Simulation summary

With GGA-PBEsol, we obtain for In4Sb3P (space group P-43m) a formation energy per atom of -0.07 eV per atom.
Calculations on a (110)-oriented surface of Al2CoFe (space group Fm-3m) (8.0 Å thick film) with GGA-PBEsol yield a net magnetic moment μ of 0.35 μB per atom.
Calculations on CrIn2ScS6 (space group R3) with BLYP yield a maximum local spin moment of 2.776 μ_B.
Calculations on the (10-10) surface of AuCu2InSn4 (space group P-3m1) (11.3 Å film) with DFT-LDA yield a DOS near EF (about ±0.2 eV) of 0.355 states/eV per atom.
Calculations on InGa3Al2N6 (space group P31m) with GGA-PBEsol yield a polycrystalline shear wave velocity of 4.259 km s⁻¹ and a Debye temperature (elastic) of 622.7 K.
Calculations on the (001) surface of Ta6Mo (space group I4/mmm) (11.5 Å film) with r²SCAN yield a DOS near EF (about ±0.2 eV) of 0.937 states/eV per atom.
With r²SCAN, we obtain for a (110)-oriented surface of CoMnTiGe (space group F-43m) (6.1 Å thick film) (remark: doubtful) an electron work function of 4.40 eV.
Calculations on a (100)-oriented surface of HgSnS2 (space group P-1) (7.5 Å thick film) with DFT-LDA (remark: doubtful: this method may have relaxed the cell to another structure than the given one) yield an electron affinity χ of 4.67 eV.
With GGA-PBEsol, we obtain for a (111) film of Sr2Rh (about 8 Å thick, with Na for the outermost Sr) a VBM depth below vacuum of 3.22 eV.
With r²SCAN, we obtain for the (110) surface of BaSrSi (space group F-43m) (8.2 Å film) a mean nearest-neighbour (NN) spacing of 3.280 Å, a film thickness t from the outermost nuclear positions of 5.765 Å and a shortest interatomic distance of 3.175 Å.
With HSE03, we obtain for a (11-20)-oriented surface of Gadox (Gd2O2S) (5.7 Å thick film) an electron affinity χ of 1.85 eV.
Calculations on Al3Ga5P8 (space group Pmm2) with HISS yield a computed largest energy gap near the Fermi level of 2.457 eV and a computed E_LUMO − E_HOMO of 2.457 eV.